DFT results

crystal & case & functional & result \\
\hline
the transition state of the gas-phase silylation WBr5 + Si2H6 → W(SiH3)Br4 + SiH3Br & doublet path & ωB97X-D3(BJ) & Si-Br distance (forming bond) 2.69 Å; Si-Br Mayer bond order (forming bond) 0.36 \\
pre-reactive complex for gas-phase ligand exchange between ScBr$_{3}$ and Si$_{2}$H$_{6}$ to form ScHBr$_{2}$ and SiH$_{3}$SiH$_{2}$Br & spin multiplicity 1 & ωB97X-D3(BJ) & Si-Br distance (bond that the reaction forms) 3.49 Å; Si-Br Mayer bond order (bond that the reaction forms) 0.03 \\
intermediate in the gas-phase formation of SiHBr$_{3}$ and AlH$_{2}$Br from SiBr$_{4}$ and AlH$_{3}$ via ligand exchange & singlet state, after bond formation but before bond cleavage & ωB97X-D3(BJ) & Si-Br distance (bond that the reaction breaks) 2.36 Å; Si-Br Mayer bond order (bond that the reaction breaks) 0.82; Al-H distance (bond that the reaction breaks) 1.67 Å; Al-H Mayer bond order (bond that the reaction breaks) 0.45; Si-H distance (bond that the reaction forms) 1.67 Å; Si-H Mayer bond order (bond that the reaction forms) 0.48 \\
intermediate in the aqueous cleavage of the Si-Br bond of Si(SiH3)3-Br (a cluster model of silicon after a halogen's etch) by HF & 1 further explicit water, etchant at 1 mol/L, associative path; at this point: adduct & B3LYP-D4/C-PCM & Si-Br distance (bond to the leaving group) 2.808 Å; Si-F distance (new bond) 1.791 Å; angle between the new bond and the bond to the leaving group 180 degrees \\
the intermediate in the aqueous cleavage of the Si-Br bond of Si(SiH3)3-Br (a cluster model of silicon after a halogen's etch) by water (helped by HF) & 3 further explicit waters, etchant at 1 mol/L, associative path; at this point: adduct & B3LYP-D4/C-PCM & Si-Br distance (bond to the leaving group) 2.831 Å; Si-O distance (new bond) 1.872 Å; angle between the new bond and the bond to the leaving group 179 degrees \\
gaseous SiBr(OMe)3 & - & PBE0-D3(BJ) & Si-Br distance (centre to ligand) 2.230 Å; Si-O distance (centre to ligand) 1.613 Å; intrinsic atomic orbital charge on the central Si 1.63 e; Bader charge on the central Si 3.16 e \\
intermediate in the aqueous cleavage of the Si-Br bond of Si(SiH3)3-Br (a cluster model of silicon after a halogen's etch) by water & 3 further explicit waters, in pure water, associative path; at this point: adduct & B3LYP-D4/C-PCM & Si-Br distance (bond to the leaving group) 2.853 Å; Si-O distance (new bond) 1.854 Å; angle between the new bond and the bond to the leaving group 178 degrees \\
gaseous SiBrI2⁺ & singlet, cation of: bromodiiodosilyl radical & ωB97X-D3(BJ) & Si-Br distance 2.116 Å; Si-I distance (center to ligand) 2.308 Å; Br-Si-I angle 119 degrees; I-Si-I angle 122 degrees \\